Relaxed structures from a DFT study of Ga on P's site at the P core of the 30° Shockley partial in BP (F-43m)

They can include metastable forms and reference structures, such as a clean host or a free molecule. Learned potentials proposed many of the starting structures, and made any amorphous part.

The defect in the dipole's cell (B288GaP287, charge -2), relaxed in r2SCAN:
576
Lattice="17.1489 -15.7539 0.7958 16.2748 15.7539 -0.6512 0 0 12.8304" pbc="T T T"
P 10.005 7.536 -0.248
B 11.877 8.189 -0.156
B 22.995 8.194 -0.195
P 13.77 4.909 -0.104
P 19.335 4.91 -0.083
B 15.624 5.561 -0.082
B 21.172 5.573 -0.125
P 15.608 7.526 -0.094
P 21.156 7.527 -0.135
B 17.461 8.177 -0.09
P 17.469 10.142 -0.067
P 11.894 10.165 -0.136
B 13.768 10.807 -0.076
B 19.318 10.793 -0.086
P 17.543 2.288 -0.015
B 13.814 2.943 -0.05
B 19.377 2.949 -0.04
P 13.815 12.774 -0.012
P 19.355 12.759 -0.036
B 15.688 13.43 0.013
P 10.3 -0.343 0.106
P 15.79 -0.333 0.083
B 12.116 0.309 0.077
B 17.62 0.324 0.064
B 10.349 -2.329 0.229
B 21.468 -2.281 0.211
P 23.418 -5.55 0.36
B 8.585 -5.02 0.388
B 25.289 -4.865 0.448
P 8.557 -3.102 0.355
P 25.292 -2.861 0.407
P 6.721 -5.622 0.468
B 4.918 -2.336 0.568
B 27.209 -2.254 0.729
P 4.953 -0.335 0.715
B 3.16 0.322 0.804
P 32.961 -0.336 0.928
B 31.147 0.334 0.97
P 3.365 2.301 0.958
B 5.264 2.958 1.031
P 27.365 -0.283 1.089
P 5.304 4.921 1.104
B 27.6 3.023 1.228
P 27.62 4.964 1.257
B 7.189 5.548 1.251
B 9.069 8.211 1.322
P 9.139 2.227 1.422
P 25.768 2.395 1.411
P 10.96 4.895 1.421
B 23.935 5.61 1.374
P 23.924 7.55 1.38
B 10.996 2.923 1.487
B 22.141 2.968 1.504
P 16.56 4.906 1.531
P 22.106 4.927 1.466
B 12.822 5.56 1.48
B 18.405 5.561 1.521
P 12.813 7.531 1.464
P 18.387 7.522 1.51
B 14.676 8.182 1.505
B 20.232 8.176 1.482
P 14.689 10.149 1.529
P 20.234 10.132 1.499
B 16.55 10.801 1.546
P 7.637 -0.534 1.64
B 20.405 0.333 1.641
P 14.762 2.286 1.579
P 20.317 2.297 1.564
B 16.605 2.943 1.577
P 16.592 12.767 1.604
B 18.448 13.424 1.596
B 16.824 -12.774 1.746
P 13.024 -0.341 1.705
P 18.575 -0.329 1.671
P 24.075 -0.275 1.667
B 9.361 0.285 1.713
B 14.855 0.321 1.679
P 14.968 -13.435 1.753
P 16.869 -10.809 1.805
B 18.73 -10.156 1.823
P 18.745 -8.188 1.846
B 15.035 -7.53 1.842
P 15.019 -5.57 1.83
B 16.865 -4.914 1.82
P 11.275 -2.97 1.834
P 16.821 -2.951 1.773
B 13.106 -2.305 1.784
B 18.665 -2.293 1.771
B 13.186 -10.14 1.853
P 13.19 -8.185 1.869
B 20.608 -7.536 1.887
P 20.601 -5.565 1.87
B 11.317 -4.934 1.882
B 22.462 -4.902 1.929
P 22.43 -2.929 1.863
B 24.282 -2.233 1.921
P 24.353 -8.215 2.028
B 9.501 -7.566 1.971
P 9.49 -5.625 1.974
B 7.65 -2.429 1.977
B 25.761 0.536 1.986
P 26.232 -5.551 2.096
B 5.799 -4.974 2.097
P 5.815 -3.026 2.127
B 28.115 -4.922 2.252
P 28.153 -2.949 2.32
B 6.003 0.292 2.314
B 30.054 -2.314 2.395
P 2.253 -0.342 2.382
B 0.438 0.329 2.427
P 30.241 -0.334 2.56
B 28.463 0.336 2.635
P 6.208 2.254 2.629
P 28.513 2.331 2.776
B 8.127 2.863 2.933
P 8.131 4.864 2.901
B 26.701 5.614 2.883
B 24.839 3.116 2.978
P 24.841 5.016 2.972
B 10.004 5.546 2.99
P 10.004 7.536 2.96
B 23.002 8.184 3.012
P 11.96 2.271 3.136
P 23.056 2.334 3.113
P 13.767 4.905 3.104
P 19.34 4.909 3.123
B 15.622 5.56 3.125
B 21.179 5.571 3.081
P 15.608 7.525 3.113
P 21.16 7.527 3.072
B 11.875 8.189 3.053
B 17.461 8.178 3.117
P 17.471 10.143 3.139
P 11.89 10.166 3.074
B 13.764 10.807 3.135
B 19.323 10.796 3.121
B 23.09 0.355 3.217
P 17.55 2.289 3.191
B 13.811 2.939 3.159
B 19.384 2.948 3.166
P 13.808 12.775 3.201
P 19.358 12.761 3.172
B 15.68 13.43 3.226
P 17.726 -13.44 3.34
P 15.809 -0.332 3.286
P 21.304 -0.316 3.28
B 12.073 0.307 3.303
B 17.64 0.325 3.268
B 14.073 -12.762 3.384
B 19.6 -12.778 3.363
P 14.102 -10.802 3.436
P 19.651 -10.813 3.428
B 15.952 -10.149 3.419
P 15.961 -8.186 3.441
B 17.814 -7.532 3.446
P 17.801 -5.568 3.433
B 14.089 -4.918 3.434
P 14.046 -2.957 3.388
P 19.612 -2.949 3.4
B 10.348 -2.328 3.449
B 15.882 -2.296 3.365
B 21.457 -2.28 3.422
P 10.235 -0.367 3.357
B 21.525 -10.163 3.489
P 10.428 -8.204 3.547
P 21.544 -8.19 3.509
B 12.267 -7.535 3.485
P 12.251 -5.58 3.473
B 19.654 -4.914 3.454
B 23.417 -7.539 3.598
P 23.42 -5.551 3.567
B 8.561 -4.968 3.596
P 8.537 -3.011 3.586
P 25.304 -2.874 3.608
P 6.72 -5.62 3.677
B 25.294 -4.87 3.653
B 4.936 -2.345 3.781
B 27.233 -2.266 3.918
P 5.056 -0.363 3.906
B 25.797 0.531 3.872
B 3.23 0.32 3.981
P 27.474 -0.298 4.188
P 32.934 -0.336 4.161
B 31.116 0.334 4.207
P 3.374 2.302 4.16
B 5.271 2.943 4.23
P 5.308 4.917 4.305
B 27.615 3.027 4.406
P 25.792 2.389 4.476
P 27.626 4.964 4.455
B 7.19 5.548 4.459
B 9.068 8.212 4.53
P 9.115 2.226 4.639
P 10.955 4.892 4.63
B 23.934 5.61 4.607
P 23.925 7.551 4.605
B 10.989 2.916 4.694
B 22.137 2.969 4.722
P 16.561 4.906 4.737
P 22.104 4.928 4.682
B 12.821 5.556 4.688
B 18.406 5.561 4.726
P 12.812 7.528 4.671
P 18.387 7.521 4.716
B 14.676 8.179 4.712
B 20.231 8.174 4.688
P 14.69 10.147 4.735
P 20.23 10.128 4.708
P 24.179 -0.269 4.763
P 14.767 2.286 4.782
P 20.314 2.297 4.78
B 16.608 2.944 4.782
B 16.552 10.8 4.752
P 16.594 12.766 4.809
B 18.451 13.424 4.801
P 13.047 -0.341 4.896
P 18.568 -0.329 4.894
B 14.87 0.322 4.874
B 20.39 0.332 4.871
P 14.96 -13.434 4.969
B 16.819 -12.772 4.96
P 16.866 -10.807 5.015
B 18.728 -10.153 5.032
B 15.037 -7.53 5.049
P 15.02 -5.57 5.038
B 16.865 -4.914 5.028
P 11.29 -2.978 5.041
P 16.821 -2.951 4.982
B 13.116 -2.307 4.987
B 18.663 -2.294 4.981
B 9.277 0.275 4.973
B 13.189 -10.138 5.056
P 13.192 -8.184 5.076
P 18.745 -8.186 5.055
B 20.609 -7.532 5.096
P 20.603 -5.56 5.078
B 11.323 -4.939 5.085
B 22.467 -4.896 5.134
P 22.44 -2.92 5.066
B 24.305 -2.225 5.112
P 24.353 -8.214 5.235
B 9.502 -7.569 5.166
P 9.494 -5.629 5.163
P 26.229 -5.549 5.306
B 5.796 -4.984 5.309
B 7.626 -2.434 5.261
P 5.797 -3.04 5.355
B 28.109 -4.917 5.464
P 28.143 -2.94 5.537
B 30.038 -2.309 5.61
P 2.284 -0.342 5.568
B 0.468 0.33 5.615
B 5.905 0.309 5.566
P 7.613 -0.54 5.664
P 30.15 -0.324 5.795
B 28.309 0.36 5.874
P 6.187 2.269 5.853
P 28.467 2.336 5.988
P 8.127 4.87 6.112
B 26.707 5.601 6.086
B 8.124 2.873 6.151
B 24.901 2.962 6.176
P 24.873 4.933 6.174
B 10.003 5.547 6.198
P 10.004 7.536 6.167
B 22.996 8.191 6.22
P 11.97 2.275 6.34
P 23.082 2.314 6.314
P 13.77 4.907 6.311
P 19.336 4.911 6.332
B 15.624 5.561 6.332
B 21.173 5.573 6.29
P 15.608 7.525 6.32
P 21.157 7.527 6.281
B 11.876 8.188 6.259
B 17.461 8.177 6.325
P 17.468 10.141 6.348
P 11.892 10.164 6.278
B 13.767 10.806 6.339
B 19.318 10.792 6.331
B 23.225 0.359 6.399
P 17.546 2.289 6.399
B 13.818 2.943 6.364
B 19.379 2.95 6.375
P 13.813 12.773 6.403
P 19.343 12.756 6.384
B 15.685 13.43 6.428
P 17.734 -13.439 6.544
P 15.8 -0.333 6.495
P 21.376 -0.318 6.468
B 12.131 0.312 6.484
B 17.626 0.324 6.477
B 14.05 -12.768 6.595
B 19.607 -12.779 6.569
P 14.094 -10.804 6.645
P 19.653 -10.813 6.634
B 15.947 -10.15 6.628
P 15.96 -8.186 6.649
P 17.802 -5.567 6.641
B 14.088 -4.92 6.641
P 14.046 -2.958 6.598
P 19.617 -2.945 6.606
B 15.881 -2.297 6.573
B 21.469 -2.28 6.626
P 10.333 -0.366 6.55
B 21.528 -10.169 6.696
P 21.545 -8.192 6.715
B 12.266 -7.539 6.692
B 17.814 -7.531 6.654
P 12.249 -5.583 6.683
B 19.657 -4.91 6.661
B 10.368 -2.344 6.652
P 10.425 -8.208 6.752
B 23.416 -7.538 6.806
P 23.418 -5.549 6.775
B 8.582 -5.029 6.792
P 8.578 -3.114 6.791
P 25.291 -2.861 6.822
P 6.721 -5.625 6.886
B 25.288 -4.864 6.863
B 4.908 -2.347 6.995
B 27.208 -2.253 7.144
P 4.959 -0.352 7.14
B 3.17 0.329 7.209
P 32.952 -0.336 7.342
B 31.14 0.335 7.384
P 3.364 2.308 7.377
P 27.363 -0.283 7.505
B 5.268 2.948 7.455
P 5.306 4.919 7.519
B 27.599 3.022 7.644
P 27.62 4.963 7.672
B 7.19 5.551 7.671
B 9.069 8.212 7.737
P 9.146 2.238 7.844
P 25.768 2.395 7.827
P 10.963 4.9 7.836
B 23.935 5.608 7.788
P 23.925 7.547 7.795
B 11.005 2.929 7.901
B 22.141 2.967 7.92
P 16.561 4.907 7.945
P 22.106 4.926 7.881
B 12.825 5.562 7.895
B 18.406 5.562 7.935
P 12.814 7.532 7.879
P 18.388 7.522 7.925
B 14.677 8.182 7.92
B 20.232 8.176 7.897
P 14.689 10.149 7.943
P 20.234 10.131 7.916
P 7.68 -0.545 8.04
P 14.766 2.287 7.992
P 20.317 2.297 7.979
B 16.607 2.944 7.991
B 16.549 10.801 7.961
P 16.59 12.766 8.02
B 18.445 13.424 8.015
P 13.043 -0.34 8.115
P 18.576 -0.329 8.086
P 24.074 -0.275 8.083
B 9.397 0.29 8.126
B 14.867 0.322 8.085
B 20.406 0.333 8.056
P 14.965 -13.434 8.168
B 16.821 -12.772 8.162
P 16.867 -10.807 8.22
B 18.728 -10.154 8.239
P 15.02 -5.57 8.246
B 16.865 -4.914 8.235
P 16.822 -2.951 8.189
B 13.114 -2.306 8.197
B 18.665 -2.293 8.187
B 13.186 -10.14 8.268
P 13.191 -8.185 8.285
P 18.745 -8.187 8.262
B 15.036 -7.53 8.257
B 20.608 -7.534 8.303
P 20.6 -5.564 8.285
B 11.322 -4.94 8.296
B 22.461 -4.901 8.344
P 11.287 -2.978 8.262
P 22.429 -2.928 8.278
B 24.282 -2.232 8.337
P 24.353 -8.212 8.443
B 9.504 -7.574 8.375
P 9.496 -5.637 8.382
B 7.657 -2.445 8.389
B 25.761 0.536 8.402
P 26.232 -5.55 8.511
B 5.801 -4.977 8.515
P 5.812 -3.029 8.554
B 28.115 -4.921 8.667
P 28.153 -2.949 8.735
B 6.024 0.291 8.721
B 30.054 -2.314 8.81
P 2.249 -0.342 8.789
B 0.435 0.33 8.83
P 30.239 -0.334 8.975
B 28.462 0.337 9.051
P 6.221 2.256 9.054
P 28.512 2.331 9.192
P 8.136 4.868 9.317
B 26.7 5.616 9.297
B 8.145 2.87 9.362
B 24.839 3.116 9.393
P 24.84 5.016 9.388
B 10.009 5.553 9.406
P 10.006 7.54 9.375
B 23.002 8.182 9.426
P 23.056 2.335 9.528
P 13.77 4.909 9.519
P 19.339 4.908 9.539
B 15.624 5.562 9.54
B 21.178 5.57 9.496
P 15.609 7.527 9.528
P 21.159 7.525 9.488
B 11.877 8.192 9.468
B 17.462 8.178 9.532
P 11.891 10.168 9.489
B 13.766 10.809 9.55
B 19.322 10.795 9.538
B 23.089 0.355 9.633
P 11.966 2.278 9.552
P 17.549 2.289 9.606
B 13.815 2.943 9.572
B 19.384 2.947 9.581
P 17.471 10.143 9.554
P 13.809 12.776 9.616
P 19.363 12.762 9.589
B 15.68 13.43 9.641
P 15.808 -0.332 9.702
P 21.303 -0.316 9.696
B 12.093 0.31 9.692
B 17.639 0.325 9.683
P 17.723 -13.439 9.753
B 14.072 -12.762 9.8
B 19.597 -12.778 9.782
P 19.65 -10.812 9.843
B 15.951 -10.148 9.835
P 17.801 -5.568 9.849
B 14.09 -4.918 9.849
P 14.047 -2.957 9.806
P 19.611 -2.949 9.816
B 15.883 -2.297 9.781
B 21.457 -2.28 9.837
P 10.271 -0.357 9.776
P 14.102 -10.801 9.852
B 21.524 -10.164 9.904
P 15.961 -8.185 9.857
P 21.544 -8.19 9.922
B 12.267 -7.535 9.901
B 17.814 -7.532 9.862
P 12.251 -5.581 9.892
B 19.654 -4.913 9.87
B 10.35 -2.326 9.863
P 10.428 -8.201 9.962
B 23.417 -7.539 10.014
P 23.42 -5.551 9.982
B 8.569 -4.981 9.986
P 8.543 -3.033 10.009
P 25.304 -2.873 10.023
P 6.72 -5.623 10.095
B 25.294 -4.87 10.068
B 4.939 -2.34 10.208
B 27.233 -2.265 10.334
P 5.058 -0.351 10.343
B 25.797 0.531 10.289
B 3.224 0.319 10.369
P 27.475 -0.297 10.604
P 32.938 -0.336 10.572
B 31.119 0.334 10.619
P 3.377 2.297 10.57
B 5.274 2.945 10.65
P 5.31 4.916 10.717
B 27.614 3.029 10.822
P 25.792 2.39 10.892
P 27.624 4.967 10.871
B 7.192 5.547 10.875
B 9.069 8.212 10.946
P 10.969 4.909 11.044
B 23.934 5.612 11.023
P 23.924 7.553 11.02
P 9.152 2.238 11.053
B 10.998 2.948 11.105
B 22.137 2.969 11.138
P 22.104 4.928 11.097
B 12.828 5.569 11.103
B 18.402 5.558 11.142
P 12.818 7.535 11.086
P 18.383 7.516 11.132
B 14.679 8.184 11.127
B 20.224 8.166 11.104
P 20.224 10.117 11.124
P 24.179 -0.269 11.179
P 14.764 2.286 11.199
P 20.313 2.297 11.196
B 16.605 2.942 11.198
P 16.559 4.905 11.152
P 14.693 10.15 11.15
B 16.554 10.802 11.168
P 16.597 12.767 11.224
B 18.454 13.426 11.216
P 13.039 -0.34 11.313
P 18.565 -0.329 11.311
B 9.369 0.329 11.323
B 14.864 0.322 11.288
B 20.388 0.332 11.287
P 14.961 -13.435 11.383
B 16.819 -12.773 11.375
P 16.866 -10.808 11.43
B 18.728 -10.154 11.448
B 16.864 -4.914 11.444
P 16.819 -2.951 11.399
B 13.112 -2.305 11.402
B 18.662 -2.294 11.398
B 13.189 -10.137 11.473
P 13.191 -8.183 11.493
P 18.745 -8.186 11.47
B 15.036 -7.529 11.465
B 20.609 -7.533 11.511
P 15.019 -5.569 11.455
P 20.603 -5.561 11.493
B 11.32 -4.935 11.5
B 22.467 -4.897 11.55
P 11.283 -2.974 11.46
P 22.44 -2.92 11.482
B 24.305 -2.225 11.527
B 9.5 -7.563 11.58
P 9.49 -5.622 11.579
B 7.63 -2.533 11.637
P 24.354 -8.215 11.651
P 26.23 -5.549 11.721
B 5.777 -4.992 11.724
P 5.818 -3.055 11.764
B 28.11 -4.916 11.88
Ga 7.609 -0.52 11.942
P 28.144 -2.939 11.952
B 30.039 -2.308 12.025
P 2.29 -0.341 11.98
B 0.473 0.329 12.025
B 5.797 0.376 11.99
P 30.155 -0.324 12.21
B 28.312 0.36 12.289
P 6.175 2.259 12.268
P 28.468 2.337 12.404
P 8.13 4.86 12.525
B 26.705 5.606 12.503
B 8.123 2.86 12.559
B 24.901 2.963 12.592
P 24.873 4.936 12.59
B 10.004 5.548 12.612
P 23.081 2.315 12.729
B 23.224 0.359 12.814
P 11.967 2.277 12.755
P 21.375 -0.318 12.883
P 17.737 -13.441 12.957
B 14.051 -12.769 13.01
B 19.608 -12.783 12.982
P 19.655 -10.816 13.048
B 15.947 -10.151 13.043
P 14.04 -2.956 13.014
P 19.617 -2.945 13.021
B 15.877 -2.297 12.99
P 14.094 -10.804 13.06
B 21.529 -10.17 13.109
P 15.96 -8.187 13.064
P 21.546 -8.194 13.129
B 12.264 -7.536 13.109
B 17.814 -7.532 13.069
P 12.245 -5.579 13.099
P 17.802 -5.567 13.056
B 14.085 -4.918 13.058
B 19.657 -4.911 13.077
P 10.422 -8.199 13.17
B 23.417 -7.54 13.221
